{"compound": "bare Co(0001) slab", "system": "Pt atom (bonded to 7 C) of intact adsorbed Pt(MeCp)Me3, at a coverage of 1.19/nm²", "method": "r2SCAN ΔSCF on r2SCAN+rVV10 geometries", "remark": "its lab check passed, but had no case like this; its calibration, in a metal, may not carry over; at best metastable, as a reacted form is lower; a charge-transfer final state, so the main line may lie higher; less sure for a transition metal in a compound", "Pt 4f7/2 core-level binding energy (CLBE, Fermi-level reference, aligned to one measured peak) [eV]": 73.51}
{"compound": "bare Pt(111)", "system": "Pt atom (in C9H15Pt; bonded to 8 C) of the adsorbed product of the step Pt(MeCp)Me3 → C9H15Pt* + H* (Pt(MeCp)Me3 dissociates at a C-H bond of the ring's methyl), coverage 0.94 per nm²", "method": "r2SCAN ΔSCF on r2SCAN+rVV10 geometries", "remark": "its lab check passed, but had no case like this; the program warned about the relaxation's electronic state; the product may have lower forms; a charge-transfer final state, so the main line may lie higher; less sure for a transition metal in a compound", "Pt 4f7/2 core-level binding energy (CLBE, Fermi-level reference, aligned to one measured peak) [eV]": 73.08, "Pt 4f7/2 binding energy shift relative to the substrate peak [eV]": 2.02, "final-state relaxation term in BE(Pt 4f7/2) − BE(substrate Pt 4f7/2) [eV]": 1.03}